formula	symmetry	theory	remark	result
Ti$_{6}$O	#163	r²SCAN+rVV10//rev-vdW-DF2	not checked against measurements	harmonic free energy of formation at 200 °C (from solid Ti and O2 gas at 1 bar) -0.838 eV/atom; harmonic free energy of formation at 300 °C (from solid Ti and O2 gas at 1 bar) -0.821 eV/atom; harmonic free energy of formation at 400 °C (from solid Ti and O2 gas at 1 bar) -0.805 eV/atom
WCl$_{3}$	#148	RPBE//rev-vdW-DF2	not checked against measurements; has imaginary modes; open d shells are described poorly without a U	harmonic free energy of formation at 200 °C (from solid W and Cl2 gas at 1 bar) -0.392 eV/atom; harmonic free energy of formation at 300 °C (from solid W and Cl2 gas at 1 bar) -0.334 eV/atom; harmonic free energy of formation at 400 °C (from solid W and Cl2 gas at 1 bar) -0.277 eV/atom
rock-salt VC	Fm-3m	rev-vdW-DF2	not checked against measurements	harmonic free energy of formation at 200 °C -0.526 eV/atom; harmonic free energy of formation at 300 °C -0.523 eV/atom; harmonic free energy of formation at 400 °C -0.521 eV/atom
Cu$_{15}$Si$_{4}$	#220	rev-vdW-DF2	not checked against measurements	harmonic free energy of formation at 200 °C -0.071 eV/atom; harmonic free energy of formation at 300 °C -0.075 eV/atom; harmonic free energy of formation at 400 °C -0.079 eV/atom
B6P	R-3m	r²SCAN+rVV10//rev-vdW-DF2	not checked against measurements	harmonic free energy of formation at 200 °C (from α-boron and black phosphorus) -0.313 eV/atom; harmonic free energy of formation at 300 °C (from α-boron and black phosphorus) -0.311 eV/atom; harmonic free energy of formation at 400 °C (from α-boron and black phosphorus) -0.309 eV/atom
CuBr$_{2}$	#12	optB88-vdW//rev-vdW-DF2	not checked against measurements; has imaginary modes; open d shells are described poorly without a U	harmonic free energy of formation at 200 °C (from solid Cu and Br2 gas at 1 bar) -0.347 eV/atom; harmonic free energy of formation at 300 °C (from solid Cu and Br2 gas at 1 bar) -0.303 eV/atom; harmonic free energy of formation at 400 °C (from solid Cu and Br2 gas at 1 bar) -0.261 eV/atom
Sc$_{5}$Si$_{3}$	#193	r²SCAN+rVV10//rev-vdW-DF2	not checked against measurements; counts from a magnetic state of an element, which rev-vdW-DF2 finds nonmagnetic	harmonic free energy of formation at 200 °C -0.830 eV/atom; harmonic free energy of formation at 300 °C -0.829 eV/atom; harmonic free energy of formation at 400 °C -0.827 eV/atom
MoAl$_{4}$	#8	RPBE//rev-vdW-DF2	not checked against measurements	harmonic free energy of formation at 200 °C -0.223 eV/atom; harmonic free energy of formation at 300 °C -0.219 eV/atom; harmonic free energy of formation at 400 °C -0.215 eV/atom
rutile-type IrO$_{2}$	-	optB88-vdW//rev-vdW-DF2	not checked against measurements	harmonic free energy of formation at 200 °C (from solid Ir and O2 gas at 1 bar) -0.688 eV/atom; harmonic free energy of formation at 300 °C (from solid Ir and O2 gas at 1 bar) -0.622 eV/atom; harmonic free energy of formation at 400 °C (from solid Ir and O2 gas at 1 bar) -0.557 eV/atom
Ta$_{6}$Zn$_{7}$	#166	r²SCAN+rVV10//rev-vdW-DF2	not checked against measurements	harmonic free energy of formation at 200 °C -0.126 eV/atom; harmonic free energy of formation at 300 °C -0.118 eV/atom; harmonic free energy of formation at 400 °C -0.110 eV/atom
WB4	P63/mmc	optB88-vdW//rev-vdW-DF2	not checked against measurements	harmonic free energy of formation at 200 °C -0.219 eV/atom; harmonic free energy of formation at 300 °C -0.219 eV/atom; harmonic free energy of formation at 400 °C -0.219 eV/atom
beta1-NiZn	-	r²SCAN+rVV10//rev-vdW-DF2	not checked against measurements	harmonic free energy of formation at 200 °C -0.237 eV/atom; harmonic free energy of formation at 300 °C -0.233 eV/atom; harmonic free energy of formation at 400 °C -0.229 eV/atom
Rh$_{4}$Al$_{13}$	#12	optB88-vdW//rev-vdW-DF2	not checked against measurements	harmonic free energy of formation at 200 °C -0.613 eV/atom; harmonic free energy of formation at 300 °C -0.611 eV/atom; harmonic free energy of formation at 400 °C -0.610 eV/atom
Pt$_{6}$Si$_{5}$	#11	RPBE//rev-vdW-DF2	not checked against measurements	harmonic free energy of formation at 200 °C -0.669 eV/atom; harmonic free energy of formation at 300 °C -0.670 eV/atom; harmonic free energy of formation at 400 °C -0.672 eV/atom
MoO$_{2}$Br$_{2}$	#9	RPBE//rev-vdW-DF2	not checked against measurements; has imaginary modes	harmonic free energy of formation at 200 °C (from solid Mo and O2 gas at 1 bar and Br2 gas at 1 bar) -0.899 eV/atom; harmonic free energy of formation at 300 °C (from solid Mo and O2 gas at 1 bar and Br2 gas at 1 bar) -0.834 eV/atom; harmonic free energy of formation at 400 °C (from solid Mo and O2 gas at 1 bar and Br2 gas at 1 bar) -0.770 eV/atom
β-Ta$_{2}$H	-	r²SCAN+rVV10//rev-vdW-DF2	not checked against measurements	harmonic free energy of formation at 200 °C (from solid Ta and H2 gas at 1 bar) -0.057 eV/atom; harmonic free energy of formation at 300 °C (from solid Ta and H2 gas at 1 bar) -0.031 eV/atom; harmonic free energy of formation at 400 °C (from solid Ta and H2 gas at 1 bar) -0.004 eV/atom
CdCl2-type NiI2	R-3m	RPBE//rev-vdW-DF2	not checked against measurements; open d shells are described poorly without a U	harmonic free energy of formation at 200 °C (from solid Ni and I2 gas at 1 bar) 0.144 eV/atom; harmonic free energy of formation at 300 °C (from solid Ni and I2 gas at 1 bar) 0.195 eV/atom; harmonic free energy of formation at 400 °C (from solid Ni and I2 gas at 1 bar) 0.245 eV/atom
RhBr$_{3}$	#12	rev-vdW-DF2	not checked against measurements; has imaginary modes	harmonic free energy of formation at 200 °C (from solid Rh and Br2 gas at 1 bar) -0.345 eV/atom; harmonic free energy of formation at 300 °C (from solid Rh and Br2 gas at 1 bar) -0.283 eV/atom; harmonic free energy of formation at 400 °C (from solid Rh and Br2 gas at 1 bar) -0.221 eV/atom
rhombohedral Al$_{4}$C$_{3}$	-	optB88-vdW//rev-vdW-DF2	not checked against measurements	harmonic free energy of formation at 200 °C -0.240 eV/atom; harmonic free energy of formation at 300 °C -0.235 eV/atom; harmonic free energy of formation at 400 °C -0.230 eV/atom
VO$_{3}$	#12	RPBE//rev-vdW-DF2	not checked against measurements; has imaginary modes; open d shells are described poorly without a U	harmonic free energy of formation at 200 °C (from solid V and O2 gas at 1 bar) -1.535 eV/atom; harmonic free energy of formation at 300 °C (from solid V and O2 gas at 1 bar) -1.473 eV/atom; harmonic free energy of formation at 400 °C (from solid V and O2 gas at 1 bar) -1.411 eV/atom
Pd$_{3}$P	#62	rev-vdW-DF2	not checked against measurements; counts from a falsely ferromagnetic state of an element	harmonic free energy of formation at 200 °C (from solid Pd and black phosphorus) -0.482 eV/atom; harmonic free energy of formation at 300 °C (from solid Pd and black phosphorus) -0.485 eV/atom; harmonic free energy of formation at 400 °C (from solid Pd and black phosphorus) -0.489 eV/atom
C14 ZrAl$_{2}$	-	RPBE//rev-vdW-DF2	not checked against measurements	harmonic free energy of formation at 200 °C -0.500 eV/atom; harmonic free energy of formation at 300 °C -0.493 eV/atom; harmonic free energy of formation at 400 °C -0.486 eV/atom
Nb$_{7}$P$_{4}$	#12	optB88-vdW//rev-vdW-DF2	not checked against measurements	harmonic free energy of formation at 200 °C (from solid Nb and black phosphorus) -0.821 eV/atom; harmonic free energy of formation at 300 °C (from solid Nb and black phosphorus) -0.815 eV/atom; harmonic free energy of formation at 400 °C (from solid Nb and black phosphorus) -0.809 eV/atom